{"compound": "cubic ZnTe", "system": "tin incorporated on the tellurium sublattice (Sn_Te), charge -2, no free-carrier scattering, 1e20 defects/cm³", "method": "r²SCAN + T-matrix and Boltzmann transport", "remark": "this method missed its lab check on dopants that give free carriers; the defect's scattering is probably a little low; the change in the bonds probably reaches beyond the atoms calculated", "average rate of phonon scattering by defects at 0.5 THz [ns⁻¹]": 0.073, "average rate of phonon scattering by defects at 1 THz [ns⁻¹]": 2.8, "average rate of phonon scattering by defects at 1.5 THz [ns⁻¹]": 71, "average rate of phonon scattering by defects at 2 THz [ns⁻¹]": 49}
{"compound": "zincblende GaSb", "system": "tungsten incorporated on the gallium sublattice (W_Ga), charge +1, 2 unpaired electrons, no free-carrier scattering, 1e20 defects/cm³", "method": "PBEsol (partly with r²SCAN force constants) + T-matrix and Boltzmann transport", "remark": "the same calculation in r2SCAN missed its lab check on dopants that give free carriers; the defect's scattering is probably a little low; leaves out scattering by the defect's spin or reorientation; the host's gap nearly or wholly closes in this functional", "average rate of phonon scattering by defects at 0.5 THz [ns⁻¹]": 0.21, "average rate of phonon scattering by defects at 1 THz [ns⁻¹]": 8.8, "average rate of phonon scattering by defects at 1.5 THz [ns⁻¹]": 64, "average rate of phonon scattering by defects at 2 THz [ns⁻¹]": 52, "average rate of phonon scattering by defects at 3 THz [ns⁻¹]": 16}
{"compound": "cubic BP", "system": "molybdenum incorporated on the boron sublattice (Mo_B), neutral, 1 unpaired electron, 1e20 defects/cm³", "method": "HSE06 (partly with r²SCAN force constants) + T-matrix and Boltzmann transport", "remark": "the same calculation in r2SCAN missed its lab check; leaves out scattering by the defect's spin or reorientation; rough, as its electronic state depends on the k-points; the force constants are rough", "average rate of phonon scattering by defects at 1.5 THz [ns⁻¹]": 0.51, "average rate of phonon scattering by defects at 2 THz [ns⁻¹]": 2.1, "average rate of phonon scattering by defects at 3 THz [ns⁻¹]": 56, "average rate of phonon scattering by defects at 4 THz [ns⁻¹]": 350, "average rate of phonon scattering by defects at 6 THz [ns⁻¹]": 95, "average rate of phonon scattering by defects at 8 THz [ns⁻¹]": 160}